DFT-r2SCAN run on rhombohedral copper scandium sulfide CuScS2 [R3m, No. 160] finished: formation energy relative to the convex hull = 32 meV/atom, E_coh = 4.92 eV atom⁻¹, density = 3.87 g cm⁻³
DFT-HSE06 run on C10H8Br4Cu2S8 [P21/c] finished: calculated electronic band gap = 0.29 eV